Calculated properties

orthorhombic Fe2PtNi (space group Pmmm, no. 47) by PET-OMat-S (machine-learned potential) -> V/N 12.7 Å³/atom
rhombohedral Y3AlO6 (space group R3, no. 146) by SevenNet-l3i5+D3(BJ) (machine-learned potential) -> GH 65.49 GPa, isotropic Young's modulus in the Voigt–Reuss–Hill (VRH) scheme 170.8 GPa, single-crystal elastic constant C11 282.1 GPa, single-crystal elastic constant C12 142.8 GPa, single-crystal elastic constant C13 92.88 GPa, single-crystal elastic constant C33 163.1 GPa